Calculated properties

hybrid DFT (HSE06) gives Y on Sn's site in rutile SnO2 (P42/mnm) (net spin 1 μB at charge 0 and 0 μB at charge -1) a ΔQ (0/-1) of 3.26 amu^½ Å and a maximum ionic displacement between the 0 and -1 charge states of 0.16 Å.